## melt-quenched amorphous SbTeSe (atomic ratio Sb:Te:Se = 36:31:33)
r2SCAN+rVV10 results
remark: a learned potential made the glass; its conductivities tend to be high
Cahill minimum lattice thermal conductivity at 300 K: 0.25 W/mK
high-T Cahill-Watson-Pohl minimum thermal conductivity: 0.25 W/mK
longitudinal speed of sound: 2.24 km/s
S-wave velocity: 1.20 km/s

## melt-quenched amorphous Si4N2O5
r2SCAN+rVV10 results
remark: a learned potential made the glass; the cells have voids
Cahill minimum lattice thermal conductivity at 300 K: 1.2 W/mK
high-T Cahill-Watson-Pohl minimum thermal conductivity: 1.5 W/mK
longitudinal speed of sound: 7.01 km/s
S-wave velocity: 4.11 km/s

## melt-quenched amorphous C:H (61 at.% C and 39 at.% H, ρ = 1.629 g/cm³)
r2SCAN+rVV10 results
remark: a learned potential made the glass
Cahill minimum lattice thermal conductivity at 300 K: 1.7 W/mK
high-T Cahill-Watson-Pohl minimum thermal conductivity: 2.3 W/mK
longitudinal speed of sound: 7.75 km/s
S-wave velocity: 4.30 km/s

## melt-quenched amorphous Hf20.8Ta6.3Y4Si2O67.1
r2SCAN+rVV10 results
remark: a learned potential made the glass
Cahill minimum lattice thermal conductivity at 300 K: 0.87 W/mK
high-T Cahill-Watson-Pohl minimum thermal conductivity: 0.96 W/mK
longitudinal speed of sound: 4.64 km/s
S-wave velocity: 2.36 km/s